According to r2SCAN molecular dynamics, the recoil ejection of N from the surface of initially bare Cu(110), then modified (added N: 1.4 per nm²) (kick along the outward normal to the N atom, which has 5 N-Cu bonds to the surface and is outermost, 0.72 nm² cell at 0 K, one trajectory after a recoil of 4.789 eV) has a maximum attractive force on the departing N atom of 3.69 eV/Å, a height gained by the nitrogen atom at the force maximum of 0.89 Å, an ejection angle from the surface normal as the N clears the surface of 3 degrees, an in-plane E_k of the N recoil as it escapes the surface of 0.00 eV, a substrate kinetic energy as the nitrogen atom escapes from the surface of 0.20 eV and a largest slab-atom displacement at the moment the ejected N comes clear of 0.24 Å.